Computed values

[HISS] MnW3 [Cmmm, No. 65]: theoretical band gap = 0.0 eV
[DSH] AsSeCl [P3m1, No. 156], at p = 3 GPa: theoretical band gap = 1.6 eV
[PET-OMAD-S (machine-learned potential)] Cu4CaBaSi4N2 [Cmmm, No. 65]: formation energy = -0.5 eV/atom
[DFT (PBEsol)] MgCdTe2 [P-4m2]: volume = 34 Å³/atom